First-principles data

Within DFT (r2SCAN), an O atom (bonded to 2 In and 2 Zn; 2.58 Å from the defect) at an O vacancy holding one H (charge -1; as H on metal; the missing O was bonded to 3 In and 1 Zn; nearest metals In at 1.7 Å, In at 2.1 Å, In at 2.5 Å, In at 2.7 Å and Zn at 3.7 Å) in non-crystalline In–Ga–Zn oxide with [In]:[Ga]:[Zn] = 3:1:2 (remark: not checked against measurements; a learned potential made the glass; it may ionize in a larger cell; metals trap two of the electrons, and in HSE06 such forms are almost never as stable as charge +1; without the cell's charged background, about 0.2 eV higher per unit of positive charge; with the core hole its sign may differ) is found to have an initial-state O 1s binding-energy shift (relative to its element's mean in the defect-free film) of 0.07 eV and an initial-state O 1s binding-energy shift (relative to the same atom without the defect) of 0.04 eV.
An O atom (bonded to 2 In and 1 Ga; to 2 In, 1 Ga and 1 Zn without the defect; 2.73 Å from the defect) at an O vacancy (charge +2; the missing O was bonded to 2 In, 1 Ga and 1 Zn; nearest metals In at 2.3 Å, Zn at 2.4 Å, In at 2.5 Å, Ga at 2.8 Å and Zn at 3.3 Å) in amorphous InGaZnO4 was studied in DFT (r2SCAN) (remark: not checked against measurements; a learned potential made the glass; without the cell's charged background, about 0.2 eV higher per unit of positive charge; with the core hole its sign may differ), where its initial-state O 1s binding-energy shift (relative to its element's mean in the defect-free film) equals 0.22 eV and its initial-state O 1s binding-energy shift (relative to the same atom without the defect) equals -0.09 eV.
Within DFT (r2SCAN), an O atom (bonded to 2 In and 1 Ga; 2.89 Å from the defect) at an O vacancy (charge +2; the missing O was bonded to 3 In; nearest metals In at 2.3 Å, In at 2.4 Å, In at 2.7 Å, Ga at 3.0 Å and Zn at 3.1 Å) in amorphous In-Ga-Zn oxide (In:Ga:Zn = 4:2:3) (remark: not checked against measurements; a learned potential made the glass; includes a lasting rearrangement of the glass; without the cell's charged background, about 0.2 eV higher per unit of positive charge; with the core hole its sign may differ) is found to have an initial-state O 1s binding-energy shift (relative to its element's mean in the defect-free film) of 0.00 eV and an initial-state O 1s binding-energy shift (relative to the same atom without the defect) of 0.37 eV.
Within DFT (r2SCAN), an O atom (bonded to 3 Ga; 2.75 Å from the defect) at an O vacancy (charge +2; the missing O was bonded to 3 Ga; nearest metals Ga at 2.2 Å, Ga at 2.3 Å, Ga at 2.7 Å, Ga at 3.3 Å and Ga at 3.8 Å) in amorphous Ga2O3 (remark: not checked against measurements; a learned potential made the glass; without the cell's charged background, about 0.2 eV higher per unit of positive charge; with the core hole its sign may differ) is found to have an initial-state O 1s binding-energy shift (relative to its element's mean in the defect-free film) of 0.37 eV and an initial-state O 1s binding-energy shift (relative to the same atom without the defect) of 0.39 eV.
Within DFT (r2SCAN), an O atom (bonded to 1 In and 2 Ga; 3.33 Å from the defect) at an O vacancy (charge +2; the missing O was bonded to 2 In and 1 Ga; nearest metals In at 2.1 Å, In at 2.4 Å, Ga at 2.6 Å, Ga at 3.6 Å and In at 3.7 Å) in a-InGaO (In:Ga = 1:1) (remark: not checked against measurements; a learned potential made the glass; includes a lasting rearrangement of the glass; without the cell's charged background, about 0.2 eV higher per unit of positive charge; with the core hole its sign may differ) is found to have an initial-state O 1s binding-energy shift (relative to its element's mean in the defect-free film) of -0.03 eV and an initial-state O 1s binding-energy shift (relative to the same atom without the defect) of -0.08 eV.
Within DFT (r2SCAN), an O atom (bonded to 2 In and 1 Zn; 3.79 Å from the defect) at an O vacancy holding one H (charge +1; as H on metal; the missing O was bonded to 1 In, 2 Ga and 1 Zn; nearest metals Ga at 1.8 Å, Zn at 2.0 Å, Ga at 2.3 Å, In at 2.6 Å and In at 3.3 Å) in amorphous In-Ga-Zn oxide (In:Ga:Zn = 2:1:3) (remark: not checked against measurements; a learned potential made the glass; without the cell's charged background, about 0.2 eV higher per unit of positive charge; with the core hole its sign may differ) is found to have an initial-state O 1s binding-energy shift (relative to its element's mean in the defect-free film) of -0.25 eV and an initial-state O 1s binding-energy shift (relative to the same atom without the defect) of -0.09 eV.
Within DFT (r2SCAN), an O atom (bonded to 4 Zn; 3.08 Å from the defect) at interstitial H (charge +1; as a hydroxyl; nearest metals Ga at 2.2 Å, Zn at 2.4 Å, Zn at 2.5 Å, Zn at 2.6 Å and Ga at 2.7 Å) in a-GaZnO (Ga:Zn = 1:1) (remark: not checked against measurements; a learned potential made the glass; without the cell's charged background, about 0.2 eV higher per unit of positive charge; with the core hole its sign may differ) is found to have an initial-state O 1s binding-energy shift (relative to its element's mean in the defect-free film) of -0.12 eV and an initial-state O 1s binding-energy shift (relative to the same atom without the defect) of -0.08 eV.
An O atom (bonded to 2 In and 1 Ga; 2.81 Å from the defect) at an O vacancy (charge +2; the missing O was bonded to 3 In; nearest metals In at 2.6 Å, In at 2.6 Å, In at 2.7 Å, In at 3.1 Å and In at 3.5 Å) in amorphous In-Ga-Zn oxide (In:Ga:Zn = 3:1:1) was studied in DFT (r2SCAN) (remark: not checked against measurements; a learned potential made the glass; without the cell's charged background, about 0.2 eV higher per unit of positive charge; with the core hole its sign may differ), where its initial-state O 1s binding-energy shift (relative to its element's mean in the defect-free film) equals -0.08 eV and its initial-state O 1s binding-energy shift (relative to the same atom without the defect) equals 0.37 eV.
An O atom (bonded to 3 In and 1 Zn; 2.60 Å from the defect) at interstitial H (charge -1; as H on metal; nearest metals In at 1.8 Å, In at 2.1 Å, Zn at 2.2 Å, Zn at 2.8 Å and Ga at 3.0 Å) in non-crystalline In–Ga–Zn oxide with [In]:[Ga]:[Zn] = 4:1:1 was studied in DFT (r2SCAN) (remark: not checked against measurements; a learned potential made the glass; the structure isn't a minimum in HSE06; usually not the lowest form at this charge; without the cell's charged background, about 0.2 eV higher per unit of positive charge; with the core hole its sign may differ), where its initial-state O 1s binding-energy shift (relative to its element's mean in the defect-free film) equals 0.44 eV and its initial-state O 1s binding-energy shift (relative to the same atom without the defect) equals -0.22 eV.
An O atom (bonded to 3 Ga; 3.09 Å from the defect) at interstitial H (charge -1; as a hydroxyl; nearest metals Ga at 2.6 Å, Ga at 2.6 Å, Ga at 2.7 Å, Ga at 2.8 Å and Ga at 2.8 Å) in a-InGaO (In:Ga = 1:5) was studied in DFT (r2SCAN) (remark: not checked against measurements; a learned potential made the glass; metals trap two of the electrons, and in HSE06 such forms are almost never as stable as charge +1; includes a lasting rearrangement of the glass; without the cell's charged background, about 0.2 eV higher per unit of positive charge; with the core hole its sign may differ), where its initial-state O 1s binding-energy shift (relative to its element's mean in the defect-free film) equals -0.55 eV and its initial-state O 1s binding-energy shift (relative to the same atom without the defect) equals 0.01 eV.
An O atom (bonded to 2 In and 2 Zn; 2.73 Å from the defect) at interstitial H (charge -1; as a hydroxyl; nearest metals Zn at 2.5 Å, Zn at 2.6 Å, In at 2.6 Å, In at 2.6 Å and In at 2.8 Å) in a-InZnO (In:Zn = 2:1) was studied in DFT (r2SCAN) (remark: not checked against measurements; a learned potential made the glass; it may ionize in a larger cell; metals trap two of the electrons, and in HSE06 such forms are almost never as stable as charge +1; includes a lasting rearrangement of the glass; without the cell's charged background, about 0.2 eV higher per unit of positive charge; with the core hole its sign may differ), where its initial-state O 1s binding-energy shift (relative to its element's mean in the defect-free film) equals -0.12 eV and its initial-state O 1s binding-energy shift (relative to the same atom without the defect) equals -0.07 eV.
An O atom (bonded to 2 In and 2 Zn; 3.21 Å from the defect) at an O vacancy holding one H (charge +1; as H on metal; the missing O was bonded to 2 In and 2 Zn; nearest metals Zn at 2.0 Å, In at 2.3 Å, Zn at 2.4 Å, In at 2.5 Å and Zn at 2.9 Å) in non-crystalline In–Ga–Zn oxide with [In]:[Ga]:[Zn] = 5:1:6 was studied in DFT (r2SCAN) (remark: not checked against measurements; a learned potential made the glass; without the cell's charged background, about 0.2 eV higher per unit of positive charge; with the core hole its sign may differ), where its initial-state O 1s binding-energy shift (relative to its element's mean in the defect-free film) equals -0.13 eV and its initial-state O 1s binding-energy shift (relative to the same atom without the defect) equals 0.12 eV.
An O atom (bonded to 1 In and 3 Zn; 3.44 Å from the defect) at an O vacancy (charge +2; the missing O was bonded to 1 In, 1 Ga and 2 Zn; nearest metals Zn at 2.4 Å, Zn at 2.4 Å, Ga at 2.6 Å, Zn at 3.3 Å and Ga at 3.4 Å) in non-crystalline In–Ga–Zn oxide with [In]:[Ga]:[Zn] = 1:1:2 was studied in DFT (r2SCAN) (remark: not checked against measurements; a learned potential made the glass; includes a lasting rearrangement of the glass; without the cell's charged background, about 0.2 eV higher per unit of positive charge; with the core hole its sign may differ), where its initial-state O 1s binding-energy shift (relative to its element's mean in the defect-free film) equals -0.02 eV and its initial-state O 1s binding-energy shift (relative to the same atom without the defect) equals -0.17 eV.
Within DFT (r2SCAN), an O atom (bonded to 2 In, 1 Ga and 1 Zn; 2.48 Å from the defect) at interstitial H (charge -1; as H on metal; nearest metals In at 1.8 Å, Zn at 1.9 Å, In at 2.7 Å, Zn at 2.8 Å and Zn at 3.6 Å) in non-crystalline In–Ga–Zn oxide with [In]:[Ga]:[Zn] = 5:1:3 (remark: not checked against measurements; a learned potential made the glass; usually not the lowest form at this charge; without the cell's charged background, about 0.2 eV higher per unit of positive charge; with the core hole its sign may differ) is found to have an initial-state O 1s binding-energy shift (relative to its element's mean in the defect-free film) of -0.18 eV and an initial-state O 1s binding-energy shift (relative to the same atom without the defect) of -0.14 eV.
Within DFT (r2SCAN), an O atom (bonded to 1 Ga and 3 Zn; 3.30 Å from the defect) at interstitial H (charge -1; as a hydroxyl; nearest metals Ga at 2.3 Å, Ga at 2.5 Å, Ga at 2.6 Å, Zn at 3.1 Å and Zn at 3.1 Å) in amorphous Ga-Zn oxide (Ga:Zn = 1:2) (remark: not checked against measurements; a learned potential made the glass; metals trap two of the electrons, and in HSE06 such forms are almost never as stable as charge +1; without the cell's charged background, about 0.2 eV higher per unit of positive charge; with the core hole its sign may differ) is found to have an initial-state O 1s binding-energy shift (relative to its element's mean in the defect-free film) of -0.17 eV and an initial-state O 1s binding-energy shift (relative to the same atom without the defect) of -0.11 eV.
An O atom (bonded to 1 In and 2 Ga; 3.21 Å from the defect) at an O vacancy (charge +2; the missing O was bonded to 1 In and 2 Ga; nearest metals Ga at 1.8 Å, Ga at 2.2 Å, In at 2.7 Å, Ga at 3.5 Å and Ga at 3.5 Å) in a-InGaO (In:Ga = 1:2) was studied in DFT (r2SCAN) (remark: not checked against measurements; a learned potential made the glass; includes a lasting rearrangement of the glass; without the cell's charged background, about 0.2 eV higher per unit of positive charge; with the core hole its sign may differ), where its initial-state O 1s binding-energy shift (relative to its element's mean in the defect-free film) equals 0.08 eV and its initial-state O 1s binding-energy shift (relative to the same atom without the defect) equals -0.21 eV.
Within DFT (r2SCAN), an O atom (bonded to 1 In, 1 Ga and 3 Zn; to 1 Ga and 2 Zn without the defect; 2.56 Å from the defect) at interstitial H (charge -1; as H on metal; nearest metals Zn at 1.7 Å, Ga at 1.7 Å, Ga at 3.1 Å, Ga at 3.4 Å and Zn at 3.5 Å) in amorphous In-Ga-Zn oxide (In:Ga:Zn = 2:2:1) (remark: not checked against measurements; a learned potential made the glass; usually not the lowest form at this charge; without the cell's charged background, about 0.2 eV higher per unit of positive charge; with the core hole its sign may differ) is found to have an initial-state O 1s binding-energy shift (relative to its element's mean in the defect-free film) of 0.08 eV and an initial-state O 1s binding-energy shift (relative to the same atom without the defect) of 0.15 eV.
An O atom (bonded to 3 In and 1 Zn; 3.79 Å from the defect) at interstitial H (charge -1; as a hydroxyl; nearest metals Ga at 2.4 Å, In at 2.4 Å, Zn at 2.6 Å, In at 2.8 Å and In at 3.1 Å) in amorphous In-Ga-Zn oxide (In:Ga:Zn = 10:1:1) was studied in DFT (r2SCAN) (remark: not checked against measurements; a learned potential made the glass; metals trap two of the electrons, and in HSE06 such forms are almost never as stable as charge +1; includes a lasting rearrangement of the glass; without the cell's charged background, about 0.2 eV higher per unit of positive charge; with the core hole its sign may differ), where its initial-state O 1s binding-energy shift (relative to its element's mean in the defect-free film) equals 0.39 eV and its initial-state O 1s binding-energy shift (relative to the same atom without the defect) equals 0.23 eV.
Within DFT (r2SCAN), an O atom (bonded to 1 Ga and 2 Zn; 2.97 Å from the defect) at an O vacancy holding one H (charge +1; as H on metal; the missing O was bonded to 4 Zn; nearest metals Zn at 1.8 Å, Zn at 1.9 Å, Zn at 1.9 Å, Zn at 2.7 Å and Ga at 3.8 Å) in a-GaZnO (Ga:Zn = 1:5) (remark: not checked against measurements; a learned potential made the glass; without the cell's charged background, about 0.2 eV higher per unit of positive charge; with the core hole its sign may differ) is found to have an initial-state O 1s binding-energy shift (relative to its element's mean in the defect-free film) of 0.05 eV and an initial-state O 1s binding-energy shift (relative to the same atom without the defect) of 0.17 eV.
Within DFT (r2SCAN), an O atom (bonded to 2 In and 1 Zn; 3.05 Å from the defect) at an O vacancy holding two H (charge 0; as two H on metals; the missing O was bonded to 1 In and 3 Zn; nearest metals Zn at 1.9 Å, Zn at 2.1 Å, Zn at 2.3 Å, In at 2.6 Å and Zn at 3.1 Å) in non-crystalline In–Ga–Zn oxide with [In]:[Ga]:[Zn] = 1:1:4 (remark: not checked against measurements; a learned potential made the glass; with the core hole its sign may differ) is found to have an initial-state O 1s binding-energy shift (relative to its element's mean in the defect-free film) of -0.04 eV and an initial-state O 1s binding-energy shift (relative to the same atom without the defect) of -0.08 eV.
An O atom (bonded to 1 In and 2 Ga; 3.67 Å from the defect) at interstitial H (charge -1; as a hydroxyl; nearest metals Ga at 2.3 Å, Ga at 2.4 Å, Ga at 2.5 Å, In at 2.5 Å and In at 2.8 Å) in non-crystalline In–Ga–Zn oxide with [In]:[Ga]:[Zn] = 2:3:1 was studied in DFT (r2SCAN) (remark: not checked against measurements; a learned potential made the glass; it may ionize in a larger cell; metals trap two of the electrons, and in HSE06 such forms are almost never as stable as charge +1; without the cell's charged background, about 0.2 eV higher per unit of positive charge; with the core hole its sign may differ), where its initial-state O 1s binding-energy shift (relative to its element's mean in the defect-free film) equals -0.21 eV and its initial-state O 1s binding-energy shift (relative to the same atom without the defect) equals 0.46 eV.
Within DFT (r2SCAN), an O atom (neighbours Zn at 1.93 Å (which has 4 O), Zn at 1.98 Å (3 O), In at 2.18 Å (5 O), In at 2.44 Å (5 O); 2.83 Å from the defect) at an O vacancy holding two H (charge 0; as two H on metals; the missing O was bonded to 2 In and 1 Zn; nearest metals Zn at 1.9 Å, In at 2.0 Å, In at 2.1 Å, In at 3.1 Å and In at 3.4 Å) in a-InZnO (In:Zn = 1:1) (remark: not checked against measurements; a learned potential made the glass; includes a lasting rearrangement of the glass; with the core hole its sign may differ) is found to have an initial-state O 1s binding-energy shift (relative to its element's mean in the defect-free film) of 0.18 eV and an initial-state O 1s binding-energy shift (relative to the same atom without the defect) of 0.33 eV.
Within DFT (r2SCAN), an O atom (bonded to 2 Ga and 1 Zn; 2.48 Å from the defect) at an O vacancy (charge +2; the missing O was bonded to 3 Ga; nearest metals Ga at 2.0 Å, Ga at 2.1 Å, Ga at 2.2 Å, Zn at 2.7 Å and Zn at 3.1 Å) in amorphous In-Ga-Zn oxide (In:Ga:Zn = 1:2:1) (remark: not checked against measurements; a learned potential made the glass; without the cell's charged background, about 0.2 eV higher per unit of positive charge; with the core hole its sign may differ) is found to have an initial-state O 1s binding-energy shift (relative to its element's mean in the defect-free film) of 0.23 eV and an initial-state O 1s binding-energy shift (relative to the same atom without the defect) of 0.12 eV.
Within DFT (r2SCAN), an O atom (bonded to 1 In and 2 Ga; 3.00 Å from the defect) at interstitial H (charge +1; as a hydroxyl; nearest metals Ga at 2.5 Å, Ga at 2.5 Å, Ga at 2.7 Å, Ga at 2.7 Å and Ga at 2.8 Å) in amorphous In-Ga-Zn oxide (In:Ga:Zn = 1:4:1) (remark: not checked against measurements; a learned potential made the glass; without the cell's charged background, about 0.2 eV higher per unit of positive charge; with the core hole its sign may differ) is found to have an initial-state O 1s binding-energy shift (relative to its element's mean in the defect-free film) of -0.06 eV and an initial-state O 1s binding-energy shift (relative to the same atom without the defect) of 0.17 eV.